First-principles data

Compound  Symmetry  System  observed  Theory  Remark  Result
lead dichloride (PbCl2)  -  freestanding sheet  -  PBE  -  mean distance to the nearest neighbour 2.937 Å; height between the outermost atoms 2.999 Å; lattice constant a 4.375 Å; mean distance from the Cl site to its 3 nearest neighbours 2.937 Å
La2RhIn8  No. 123  -  -  PBEsol  -  energy of formation -0.52 eV/atom
germanium(II) sulfide (GeS)  -  freestanding sheet, εxx = +1.5%, other strain components zero, x ∥ shortest lattice vector  -  SevenNet-0 (machine-learned potential)  without LO-TO splitting  top optical phonon 231 cm-1
B2 YIr  No. 221  -  -  rVV10  -  bulk modulus 128 GPa
ordered Mg0.5Zn0.5O  No. 156  (0001) in-plane biaxial strain of +2%  -  PET-OMat-S (machine-learned potential)  -  lowest optical phonon at the zone centre (negative if imaginary) 138.2 cm⁻¹
ordered In0.5Ga0.5S  No. 187  in the InGaSe2 lattice  -  HSE06  -  calculated smallest direct gap 1.385 eV
TaVCN  No. 156  (10-10) in-plane biaxial strain of +4.5%  -  PBEsol  -  calculated band gap 0.00 eV
LiCrS2  No. 12  -  -  MS2  -  net moment 0.00 μB/atom
zirconium orthosilicate (ZrSiO4)  No. 119  -  ZrSiO4 (phase not stated): bulk modulus 228 GPa  MACE-MPA-0 (machine-learned potential)  -  bulk modulus 184 GPa
MoCo2  No. 227  in the TiCo2 lattice  -  PBE  doubtful  spin polarisation near the Fermi level -39.37 %; largest spin moment on one atom 0.891 μB
Ti2NbVO8  No. 71  (010) in-plane biaxial strain of -2.4%  -  PBEsol  -  density of states within about 0.4 eV of the Fermi level 0.362 states/eV per atom; spin polarisation near the Fermi level 67.01 %; largest spin moment on one atom 1.111 μB; energy relative to the unstrained cell 24.32 meV/atom; mean in-plane stress, positive in tension -15.95 GPa
AgCu2Al  Cmmm  -  -  WC  -  density of states within about 0.2 eV of the Fermi level 0.288 states/eV per atom; mean Fermi velocity 9.759 10⁵ m/s
ordered Cd0.25Hg0.25Zn0.5S  No. 8  (100) in-plane biaxial strain of -3%  -  AM05  -  volume 21.7 Å³/atom
CrMoN2  Cm  -  -  WC  -  density of states within about 0.4 eV of the Fermi level 0.539 states/eV per atom
lanthanum orthoferrite (LaFeO3)  No. 156  -  LaFeO3 (orthorhombic perovskite, Pnma): saturation moment per atom 0.0088 μB (single crystal, in a saturating field, weak ferromagnetic moment of canted antiferromagnet, bulk)  LDA  -  net moment 1.00 μB/atom
Sn2ZnO3  No. 12  -  -  HSE06@PBE  -  calculated band gap 1.97 eV